Computed values

tetragonal Zr4NbTe4(1 1 0) slab (space group I4/m)
functional: RPBE
adsorption energy of H by RPBE: -0.06 eV

NpSn2 (space group Cmmm), (100) surface
functional: RPBE
adsorption energy of H by RPBE: 0.09 eV
adsorption energy of CO by RPBE: -0.85 eV
adsorption energy of H less that of CO by RPBE: 0.94 eV

tetragonal ZrNi2Si2(0 0 1) slab (space group I4/mmm)
functional: RPBE
adsorption energy of H by RPBE: -0.47 eV

UPt3 (space group P63/mmc), (0001) surface
functional: RPBE
adsorption energy of H by RPBE: -0.15 eV
adsorption energy of CO by RPBE: -0.73 eV
adsorption energy of H less that of CO by RPBE: 0.59 eV

tetragonal ScIr4In4(1110) slab (space group I-4m2)
functional: RPBE
adsorption energy of H by RPBE: -0.74 eV
adsorption energy of CH3 by RPBE: 0.41 eV
adsorption energy of H less that of CH3 by RPBE: -1.15 eV

tetragonal NdEuNi3As4(0 0 1) slab (space group P4mm)
functional: RPBE
adsorption energy of H by RPBE: -0.21 eV
adsorption energy of CH3 by RPBE: 0.63 eV
adsorption energy of H less that of CH3 by RPBE: -0.84 eV

cubic MgPdSn(1 1 1) slab (space group F-43m)
functional: RPBE
remark: relaxed again to a volume 11% larger than its try's
adsorption energy of H by RPBE: -0.10 eV
adsorption energy of CO by RPBE: -0.79 eV
adsorption energy of H less that of CO by RPBE: 0.69 eV

hexagonal DyRhBi(11-21) slab (space group P-62m)
functional: RPBE
adsorption energy of H by RPBE: -0.50 eV
adsorption energy of CH3 by RPBE: 0.59 eV
adsorption energy of H less that of CH3 by RPBE: -1.09 eV

rhombohedral MgTl(0001) slab (space group R-3m)
functional: RPBE
remark: relaxed again to a c axis 6% longer than its try's
adsorption energy of H by RPBE: 0.55 eV

Pd4InAl3 (space group P21), (100) surface
functional: RPBE
adsorption energy of H by RPBE: 0.34 eV
adsorption energy of CO by RPBE: -0.67 eV
adsorption energy of H less that of CO by RPBE: 1.01 eV

tetragonal GdZrP(0 0 1) slab (space group I4/mmm)
functional: RPBE
adsorption energy of H by RPBE: 0.01 eV

cubic RhIrP(1 1 1) slab (space group F-43m)
functional: RPBE
adsorption energy of H by RPBE: -0.13 eV
adsorption energy of S by RPBE: -0.85 eV
adsorption energy of H less that of S by RPBE: 0.72 eV

tetragonal Mg4Rh2Pt(0 0 1) slab (space group I4/mmm)
functional: RPBE
adsorption energy of H by RPBE: -0.24 eV
adsorption energy of CO by RPBE: -0.55 eV
adsorption energy of H less that of CO by RPBE: 0.31 eV

tetragonal SmCu2Si2(1 0 3) slab (space group I4/mmm)
functional: RPBE
adsorption energy of H by RPBE: -0.31 eV
adsorption energy of N by RPBE: -0.43 eV
adsorption energy of H less that of N by RPBE: 0.12 eV

B19 MoIr(1 0 0) slab
functional: RPBE
adsorption energy of H by RPBE: -0.67 eV
adsorption energy of CO by RPBE: -1.77 eV
adsorption energy of H less that of CO by RPBE: 1.10 eV

monoclinic Tb2RuGe2(2 0 -1) slab (space group C2/m)
functional: RPBE
adsorption energy of H by RPBE: -0.41 eV
adsorption energy of CH3 by RPBE: 0.59 eV
adsorption energy of H less that of CH3 by RPBE: -1.00 eV

tetragonal ErRhIn5(0 0 1) slab (space group P4/mmm)
functional: RPBE
adsorption energy of H by RPBE: 0.08 eV
adsorption energy of CH3 by RPBE: 0.71 eV
adsorption energy of H less that of CH3 by RPBE: -0.63 eV

hexagonal ScCuSn(10-12) slab (space group P63mc)
functional: RPBE
adsorption energy of H by RPBE: -0.65 eV

orthorhombic RhZnGa(0 1 3) slab (space group Pnma)
functional: RPBE
adsorption energy of H by RPBE: -0.07 eV

L10 CuAu(1 0 1) slab (space group P4/mmm)
functional: RPBE
adsorption energy of H by RPBE: 0.19 eV
adsorption energy of CO by RPBE: -0.37 eV
adsorption energy of H less that of CO by RPBE: 0.56 eV

ZrAs (space group Fm-3m), (100) surface
functional: RPBE
adsorption energy of H by RPBE: 0.37 eV
adsorption energy of CO by RPBE: -0.68 eV
adsorption energy of H less that of CO by RPBE: 1.06 eV

tetragonal LaCuSb2(1 0 2) slab (space group P4/nmm)
functional: RPBE
adsorption energy of H by RPBE: -0.06 eV
adsorption energy of CH3 by RPBE: 0.76 eV
adsorption energy of H less that of CH3 by RPBE: -0.83 eV

tetragonal MgPb(1 0 1) slab (space group P4/mmm)
functional: RPBE
adsorption energy of H by RPBE: 0.26 eV
adsorption energy of CO by RPBE: -0.17 eV
adsorption energy of H less that of CO by RPBE: 0.43 eV

rhombohedral MgPd2Ga2Sn(0001) slab (space group R3m)
functional: RPBE
remark: relaxed again to a volume 11% larger than its try's
adsorption energy of H by RPBE: 0.37 eV
adsorption energy of CO by RPBE: -0.46 eV
adsorption energy of H less that of CO by RPBE: 0.82 eV